First-principles data

[r²SCAN+rVV10] CuSbAsTe [R-3m]: unscreened plasma energy of free electrons = 2.98 eV, least unscreened plasma energy over polarisations = 1.63 eV, lowest plasmon = 16.61 eV, sunlight absorbed by an opaque piece = 59 %, daylight through a 10 nm film = 48 %, width of hyperbolic range = 0.00 eV
[r²SCAN] rhombohedral Ni2 Rh7 Y3 [R-3m]: formation energy = -0.58 eV/atom
[r²SCAN+rVV10] monoclinic C7H15ClN2O [P2_1]: mean Bader charge (C) = 0.35 e, mean Bader charge (H) = 0.12 e, mean Bader charge (O) = -1.18 e, mean Bader charge (N) = -1.18 e, mean Bader charge (Cl) = -0.78 e
[r²SCAN] TiNbCP [P-6m2]: nearest neighbours (Ti–C) = 2.17 Å, nearest neighbours (Nb–C) = 2.24 Å, nearest neighbours (Ti–P) = 2.51 Å, nearest neighbours (Nb–P) = 2.55 Å
[r²SCAN+rVV10] C12H12N2O2S2 [P-1]: mean Bader basin volume (C) = 8.9 Å³, mean Bader basin volume (H) = 6.2 Å³, mean Bader basin volume (O) = 16.5 Å³, mean Bader basin volume (N) = 13.1 Å³, mean Bader basin volume (S) = 25.4 Å³
[r²SCAN] tetragonal Ir1 Ni4 Ti5 [P4/mmm]: interband ε2 (0.5 eV) = 90, interband ε2 (0.75 eV) = 64, interband ε2 (1 eV) = 36, interband ε2 (1.25 eV) = 22, interband ε2 (1.5 eV) = 17, interband ε2 (2 eV) = 11
[r²SCAN] tetragonal Ge1 Mo1 Ti2 [P4/mmm]: interband ε2 (0.5 eV) = 35, interband ε2 (0.75 eV) = 32, interband ε2 (1 eV) = 32, interband ε2 (1.25 eV) = 29, interband ε2 (1.5 eV) = 31, interband ε2 (2 eV) = 31
[r²SCAN] K3NaHf2S6 [C2/m]: field gradient Vzz (Na) = 0.32 ×10²¹ V/m², field gradient's asymmetry (Na) = 0.39, quadrupole coupling size (Na) = 0.809 MHz, highest NQR line (Na) = 0.415 MHz, field gradient Vzz (Hf) = 0.63 ×10²¹ V/m², field gradient's asymmetry (Hf) = 0.22
[r²SCAN+U shifted to the HSE06 gap] rhombohedral ordered Cs2K0.5Li0.5FeF6 [R-3m]: refractive index at 589 nm (across c) = 1.52, refractive index at 589 nm (along c) = 1.53
[r²SCAN] monoclinic Cu1 O14 P4 Sc2 [P2_1/c]: bulk modulus = 53 GPa
[r²SCAN] monoclinic Dy1 K1 O12 P4 [C2/c]: distance to the next valence band = 0.01 eV
[r²SCAN] RhCu5Al6 [Cmmm]: elastic constant (C44) = 117 GPa, elastic constant (C55) = 116 GPa, elastic constant (C66) = 26.5 GPa